{"compound": "InGa4AlN6", "space_group": "Cm, No. 8", "system": "neutral Ga vacancy (site 3 of 4), 36-atom cell, chemical potentials of the pure elements", "method": "PET-OMat-S (machine-learned potential)", "defect formation energy [eV]": 7.1}
{"compound": "SrAg4PSb", "space_group": "R3m, No. 160", "method": "LAK", "density of states within about 0.4 eV of the Fermi level [states/eV per atom]": 0.117}
{"compound": "TaNbO5(100) surface", "space_group": "Pmn21, No. 31", "system": "9.6 Å thick film", "method": "GGA-PBE", "ionization energy [eV]": 6.2}
{"compound": "Mg5Ag2Zn5", "space_group": "Pm, No. 6", "method": "GGA-PBE", "volume [Å³/atom]": 18}